[r²SCAN+SOC] InAg₂AuCa₄ (R3̄m, rhombohedral): D(E) averaged from about 0.4 eV below to about 0.4 eV above EF = 0.537 states/eV per atom
[optB88-vdW] Al₄Cu₄WTa₃ (Cm, monoclinic): D(E) averaged from about 0.4 eV below to about 0.4 eV above EF = 0.429 states/eV per atom
[r2SCAN] TiIr (Cmcm): D(E) averaged from about 0.4 eV below to about 0.4 eV above EF = 0.713 states/eV per atom
[HSE03] Al₄CuMo (P4/mmm, tetragonal), Cr_Mo defect, substitution level 1/4: D(E) averaged from about 0.4 eV below to about 0.4 eV above EF = 0.406 states/eV per atom, degree of spin polarisation around EF = 5.18 %, max. atomic spin moment ms = 3.866 μ_B
[rMS-RPBEl] Nb6MnAl (Pm-3), neutral Mn vacancy, 32-atom cell: D(E) averaged from about 0.4 eV below to about 0.4 eV above EF = 0.878 states/eV per atom
[TM] IrRuMgGe (F4̄3m, cubic), Li_Mg defect, substitution level 1/8: D(E) averaged from about 0.4 eV below to about 0.4 eV above EF = 0.505 states/eV per atom
[SG4] ordered GaP₀.₂₅Sb₀.₇₅ (R3m, rhombohedral), Mg_Ga defect (site 1 of 4), substitution level 1/16: D(E) averaged from about 0.4 eV below to about 0.4 eV above EF = 0.137 states/eV per atom
[HSE06] TaSrBa₂O₆ (P2₁/c, monoclinic): D(E) averaged from about 0.4 eV below to about 0.4 eV above EF = 0.618 states/eV per atom
[r²SCAN+D3(BJ)+SOC] ordered HfPtSe₂.₅Te₁.₅ (Pm, monoclinic), Va_Te⁰ defect (site 3 of 3), 24-atom supercell: D(E) averaged from about 0.4 eV below to about 0.4 eV above EF = 0.248 states/eV per atom
[r2SCAN] AgPd₅P (P4/mmm, tetragonal), Pt_Ag defect, substitution level 1/4: D(E) averaged from about 0.4 eV below to about 0.4 eV above EF = 0.503 states/eV per atom
[r²SCAN+D3(BJ)] Pd₅TiSb (P4/mmm, tetragonal): D(E) averaged from about 0.4 eV below to about 0.4 eV above EF = 0.605 states/eV per atom
[LDA] SnGaY₂Ge (P2₁/m, monoclinic), Va_Y⁰ defect, 30-atom supercell: D(E) averaged from about 0.4 eV below to about 0.4 eV above EF = 0.583 states/eV per atom
[mBEEF] rock-salt NbC (Fm3̄m, cubic): D(E) averaged from about 0.4 eV below to about 0.4 eV above EF = 0.349 states/eV per atom
[r²SCAN+rVV10] Sn₂AuCo (P3̄m1, trigonal), Ru_Co defect, substitution level 1/9: D(E) averaged from about 0.4 eV below to about 0.4 eV above EF = 0.553 states/eV per atom
[HSE06] Cu₂Ag₃ (I4/mmm, tetragonal), Li_Cu defect, substitution level 1/10 (remark: doubtful): D(E) averaged from about 0.4 eV below to about 0.4 eV above EF = 0.202 states/eV per atom
[r2SCAN] BiPd₅Se₂, two-dimensional (2D) nanosheet: D(E) averaged from about 0.4 eV below to about 0.4 eV above EF = 0.533 states/eV per atom
[AM05] Al₂Cu₄Sr₃ (C2/m, monoclinic), Ba_Sr defect (15-fold site), substitution level 1/9: D(E) averaged from about 0.4 eV below to about 0.4 eV above EF = 0.529 states/eV per atom
[LDA] Ni₂LaMgAs₂ (C2/m, monoclinic), Cd_Mg defect, substitution level 1/4: D(E) averaged from about 0.4 eV below to about 0.4 eV above EF = 0.498 states/eV per atom
[r2SCAN] NiFe₂Te₂, two-dimensional (2D) nanosheet: D(E) averaged from about 0.4 eV below to about 0.4 eV above EF = 0.608 states/eV per atom, degree of spin polarisation around EF = -27.62 %, max. atomic spin moment ms = 3.140 μ_B
[SOGGA] In₂S (P2₁/m, monoclinic): D(E) averaged from about 0.4 eV below to about 0.4 eV above EF = 0.262 states/eV per atom
[PBEsol+SOC] VRuTe3 (R-3): D(E) averaged from about 0.4 eV below to about 0.4 eV above EF = 0.663 states/eV per atom, max. atomic spin moment ms = 1.974 μ_B, magnitude of the largest atomic orbital magnetic moment = 0.029 μ_B
[PBEsol] Zr5Zn2Sn (Fmmm): D(E) averaged from about 0.4 eV below to about 0.4 eV above EF = 1.336 states/eV per atom
[MS-PBEl] TiScMgS₄ (Imma, orthorhombic): D(E) averaged from about 0.4 eV below to about 0.4 eV above EF = 0.212 states/eV per atom, degree of spin polarisation around EF = 97.67 %, max. atomic spin moment ms = 0.868 μ_B
[r²SCAN+rVV10] In₅AgY (P4/mmm, tetragonal): D(E) averaged from about 0.4 eV below to about 0.4 eV above EF = 0.392 states/eV per atom
[r2SCAN] Pt₃Sn₂S₂Se₈ (P3m1, trigonal), Seᵢ⁰ defect, 45-atom supercell: D(E) averaged from about 0.4 eV below to about 0.4 eV above EF = 0.139 states/eV per atom
[HISS] Ti₆Ge₂Si (P31m, trigonal), Va_Si⁰ defect, 54-atom supercell: D(E) averaged from about 0.4 eV below to about 0.4 eV above EF = 0.441 states/eV per atom
[HSE06] Zn₂Ta (P6₃/mmc, hexagonal): D(E) averaged from about 0.4 eV below to about 0.4 eV above EF = 0.414 states/eV per atom
[LDA] W2Ru5Co (Amm2), Ta substituting for W (site 1 of 2), 1 in 8: D(E) averaged from about 0.4 eV below to about 0.4 eV above EF = 0.986 states/eV per atom
[HSE06] Al₄MgCa (F4̄3m, cubic), Cd_Al defect, doped with 25% cadmium: D(E) averaged from about 0.4 eV below to about 0.4 eV above EF = 0.456 states/eV per atom
[LDA] Au (Fm-3m), Rh substituting for Au, 1 in 27 (remark: doubtful): D(E) averaged from about 0.4 eV below to about 0.4 eV above EF = 0.316 states/eV per atom
[r2SCAN] Hf₂ScN₃ (P3̄m1, trigonal), Zr_Hf defect, substitution level 1/8: D(E) averaged from about 0.4 eV below to about 0.4 eV above EF = 0.263 states/eV per atom
[rev-vdW-DF2] Ru4Zn2GaGe (P4/mmm), Al substituting for Ge, 1 in 4: D(E) averaged from about 0.4 eV below to about 0.4 eV above EF = 1.029 states/eV per atom